Calculated properties

1. beta-Ga2O3 [C2/m], Al on Ga's site next to a vacancy of O, on the O site with 3 Ga neighbours at a mean 1.91 Å and the Ga site with 6 O neighbours at a mean 2.00 Å, net spin 1 μB at charge +1 and 0 μB at charge 0, in a metastable form at charge 0: HISS (remark: one charge is never the lowest (negative U); the pair isn't bound at some charges; such values missed their lab check) photon energy of vertical emission on electron capture at charge +1, if radiative 0.36 eV, vertical defect-to-conduction-band transition energy, initial charge 0 4.04 eV
2. ruthenium [P6₃/mmc], pair of substitutional silicon atoms on the Ru sublattice, 96-site supercell: DFT-r2SCAN Si–Si separation in the most stable configuration found 5.02 Å